First-principles data

Calculations on Ta5NbC3 (P3m1) with r²SCAN yield a resistivity from phonons at 300 K (in the basal plane) of 16.67 μΩ cm, a resistivity from phonons at 300 K (along c) of 14.18 μΩ cm, an electron-phonon coupling constant λ of 0.201 and an electrons' mean free path at 300 K of 16.62 nm.

With r²SCAN+D3(BJ)+SOC, we obtain for NbW5 (P-1) a density of states within about 0.4 eV of the Fermi level of 0.365 states/eV per atom.

Calculations on NbRhSn (F-43m) with PBEsol+DMFT yield a largest lasting moment of a d shell in the paramagnet of 0.060 μB and a largest instantaneous moment of a d shell of 1.741 μB.

Calculations on NaYW2O8 (I-4) with MS-B86bl yield a calculated smallest direct gap of 4.033 eV.

With r²SCAN, we obtain for cubic Zr3N4 (+1% biaxial strain in the (110) plane, other dimensions held) an energy relative to the unstrained cell of 2.946 meV/atom and a mean in-plane stress, positive in tension of 4.042 GPa.

Calculations on CdIn2SiN4 (I-42m) with HSE06 yield a calculated band gap of 1.58 eV.

With r²SCAN, we obtain for FeB-type TiSi (+0.5% biaxial strain in the (001) plane) a volume of 14.8 Å³/atom.

Calculations on Pb5SSe3Te (I4mm) (-2.25% uniaxial strain along [001]) with GFN1-xTB (tight binding) (remark: without LO-TO splitting) yield a highest zone-center phonon of 273 cm-1.

With PBEsol, we obtain for TaVCrRu (P4mm) an elastic Debye temperature of 410.7 K.

With MACE-MPA-0+D3(BJ) (machine-learned potential), we obtain for Co4P4SeS3 (R3) (+1.2% biaxial strain in the (10-10) plane) an energy relative to the unstrained cell of 4.010 meV/atom and a mean in-plane stress, positive in tension of 3.899 GPa.

Calculations on Na3LaO3 (Pm-3m) with HSE06 yield a formation energy of -2.10 eV/atom.

With PBEsol, we obtain for CaGeF6 (Fm-3m) (remark: without LO-TO splitting) a highest zone-center phonon of 651 cm-1.